DFT results

| Crystal | Space group | Case | Method | Remark | Electron affinity χ [eV] |
|---|---|---|---|---|---|
| Al2TeSe | - | Sb_Se in a sheet, on 1 of 9 sublattice sites | WC | doubtful | 4.73 |
| GaAlAsSb | R3m | (11-20) surface plane, d_slab = 8.3 Å | LDA | - | 4.35 |
| GeSe | - | sheet | HSEsol | - | 3.19 |
| Ga2Al3P2As3 | Imm2 | (100) surface plane, d_slab = 5.9 Å | GGA-PBEsol | - | 5.13 |